Simulation summary

When YGaCO in R-3m is calculated with PBEsol, the elastic Debye temperature is 572.6 K. When rhombohedral SrIrGe₂ in R-3m is calculated with HSE12s, the elastic Debye temperature is 241.3 K. We ran PBEsol on orthorhombic Ti₃NbNi₂ in Fmm2 and found that its elastic Debye temperature is 329.2 K. When trigonal CaMg₇O₈ in P3m1 is calculated with r²SCAN, the elastic Debye temperature is 535.6 K. When tetragonal LiSrP in P4/nmm is calculated with PBEsol, the elastic Debye temperature is 380.2 K. We ran PBEsol on orthorhombic HfNbN₂ in Pmma and found that its elastic Debye temperature is 575.5 K. When tetragonal LiZn₂GaO₄ in I-42m is calculated with PBEsol, the elastic Debye temperature is 430.9 K. We ran PBEsol on tetragonal HfIr₂Ga in I4/mmm and found that its elastic Debye temperature is 314.9 K. When rhombohedral HgTlAs₃O₆ in R3 is calculated with HSE03, the elastic Debye temperature is 175.2 K. We ran PBEsol on rhombohedral LuInS₂ in R3m and found that its elastic Debye temperature is 235.8 K. When tetragonal TaRu₂Cu in I-4m2 is calculated with HSE06, the elastic Debye temperature is 381.1 K. When rhombohedral Mg₃Zn₄S₇ in R3m is calculated with PBEsol, the elastic Debye temperature is 339.7 K.